Computed values

| Formula | System | Method | Remark | Result |
|---|---|---|---|---|
| aqueous cleavage of the Si-N bond of Si(OH)F2-NHSiH3 (a cluster model of silicon nitride) by the HO2⁻ anion with its O-O bond intact | 3 added explicit waters, c(etchant) = 1 mol/L, along the associative path | ωB97M-V/C-PCM//B3LYP-D4 | this method missed its lab check; in ωB97M-V/SMD it lies below a neighboring minimum, so is no barrier from that side | Gibbs energy of the second transition state relative to the separated reactants (H transfer, 25 °C) -4.2 kJ/mol; Gibbs energy of the fourth transition state relative to the separated reactants (Si-N breaks, 25 °C) 0.8 kJ/mol |
| the aqueous cleavage of the Sn-O bond of Sn(OH)3-OSn(OH)3 (a cluster model of SnO2) by H3PO4 | 2 further explicit waters, etchant at 1 mol/L, a path on which the metal first binds the new group | ωB97M-V/SMD//B3LYP-D4 | this method missed its lab check; no saddle was found, so a constrained structure stands in for it; includes the metal's uptake of water; the metal may hold too few waters; forms with a further bridge, which can be much lower, were left out | Gibbs energy of the second transition state relative to the separated reactants (Sn-O forms, 25 °C) -97.0 kJ/mol; Gibbs energy of the third transition state relative to the separated reactants (Sn-O breaks, 25 °C) -65.8 kJ/mol |
| the aqueous cleavage of the Si-N bond of Si(NH2)2(OH)-NHSiH3 (a cluster model of silicon nitride) by H3PO4 | 3 further explicit waters, etchant at 1 mol/L, associative path | r²SCAN-D4/SMD//B3LYP-D4 | this method missed its lab check | Gibbs energy of the second transition state relative to the separated reactants (2 H transfers, 25 °C) -45.1 kJ/mol; Gibbs energy of the second intermediate relative to the separated reactants (adduct, 25 °C) -65.1 kJ/mol; Gibbs energy of the third transition state relative to the separated reactants (Si-O forms, 25 °C) -22.6 kJ/mol |
| cleavage of the Si–Ge bond by aqueous F⁻ in the Si(GeH3)(OH)2-GeH3 cluster model of SiGe | 1 M etchant, no further explicit water, associative path | ωB97M-V/SMD//B3LYP-D4 | this method missed its lab check; in ωB97M-V/SMD it lies below a neighboring minimum, so is no barrier from that side; with so few waters the separated reactants lie too high, so the etchant seems too reactive | Gibbs energy of the second transition state relative to the separated reactants (Si-Ge breaks, 25 °C) -58.5 kJ/mol |
| the aqueous cleavage of the Ge-Si bond of Ge(OH)F2-SiH3 (a cluster model of SiGe) by HF2⁻ | 3 further explicit waters, etchant at 1 mol/L, associative path | PBE0-D3(BJ)/SMD//B3LYP-D4 | this method missed its lab check; in ωB97M-V/SMD it lies below a neighboring minimum, so is no barrier from that side | Gibbs energy of the second transition state relative to the separated reactants (Ge-F forms and H transfer, 25 °C) 44.8 kJ/mol |
| aqueous hydrolytic cleavage of the Si-O bond of Si(OSiH3)3-OH (SiO2 cluster model) with NH4⁺ assistance | 3 added explicit waters, c(etchant) = 1 mol/L, along the associative path | PBE0-D3(BJ)/SMD//B3LYP-D4 | this method missed its lab check; in ωB97M-V/SMD it lies below a neighboring minimum, so is no barrier from that side | Gibbs energy of the second transition state relative to the separated reactants (Si-O breaks and H transfer, 25 °C) 80.0 kJ/mol |
| the aqueous cleavage of the Si-O bond of Si(OH)2F-OH by HF with HCl | 3 further explicit waters, etchant at 1 mol/L, its parts already together, associative path | DLPNO-CCSD(T)/CBS//B3LYP-D4 plus ωB97M-V/SMD solvation | this method missed its lab check; in ωB97M-V/SMD it lies below a neighboring minimum, so is no barrier from that side | Gibbs energy of the second transition state relative to the separated reactants (H transfer, 25 °C) 22.2 kJ/mol |
| the aqueous cleavage of the Si-O bond of Si(OH)2F-OSiH3 (a cluster model of SiO2) by H3PO4 with H3O⁺ | 3 further explicit waters, etchant at 1 mol/L, its parts already together, associative path | r²SCAN-D4/SMD//B3LYP-D4 | this method missed its lab check; in ωB97M-V/SMD it lies below a neighboring minimum, so is no barrier from that side | Gibbs energy of the second transition state relative to the separated reactants (2 H transfers, 25 °C) 55.7 kJ/mol; Gibbs energy of the third transition state relative to the separated reactants (Si-O breaks, 25 °C) 66.4 kJ/mol |
| aqueous cleavage of the Si-Si bond of SiF2-Si on an edge of a ten-atom cage cut from silicon and capped with H, as on a (100) face (a cluster model of silicon) by acid hydrolysis with H3O⁺ | 3 added explicit waters, c(etchant) = 1 mol/L, along the associative path | ωB97M-V/SMD//B3LYP-D4 | this method missed its lab check; in ωB97M-V/SMD it lies below a neighboring minimum, so is no barrier from that side; probably too high, as the hydronium must stay beside the bond | Gibbs energy of the second transition state relative to the separated reactants (H transfer, 25 °C) 76.0 kJ/mol; Gibbs energy of the fourth transition state relative to the separated reactants (H transfer, 25 °C) 117.1 kJ/mol |
| Si–N bond cleavage in SiF3-NHSi(NH2)3 (silicon nitride cluster model) via acid hydrolysis with aqueous H3O⁺ | 3 added explicit waters, c(etchant) = 1 mol/L, along the associative path | r²SCAN-D4/SMD//B3LYP-D4 | this method missed its lab check; in ωB97M-V/SMD it lies below a neighboring minimum, so is no barrier from that side | Gibbs energy of the second transition state relative to the separated reactants (H transfer, 25 °C) -36.6 kJ/mol |
| rupture of the Si–O linkage of Si(OH)F2-OSi(OH)3 (a molecular model of SiO2) on attack by HF together with H3PO4 in water | 3 additional explicit water molecules, 1 M preassociated etchant, associative pathway | ωB97M-V/C-PCM//B3LYP-D4 | this method missed its lab check; in ωB97M-V/SMD it lies below a neighboring minimum, so is no barrier from that side | Gibbs energy of the second transition state relative to the separated reactants (H transfer, 25 °C) 50.7 kJ/mol |
| the aqueous cleavage of the Si-N bond of SiH(OH)2-NHSiH3 (a cluster model of silicon nitride) by two HF | 3 further explicit waters, etchant at 1 mol/L, its parts already together, associative path | ωB97M-V/SMD//B3LYP-D4 | this method missed its lab check; in ωB97M-V/SMD it lies below a neighboring minimum, so is no barrier from that side | Gibbs energy of the second transition state relative to the separated reactants (Si-N breaks, 25 °C) -14.8 kJ/mol |